With r2SCAN, we obtain for the (102) surface of YOsIr [Amm2] an E_surf of 2.21 J/m².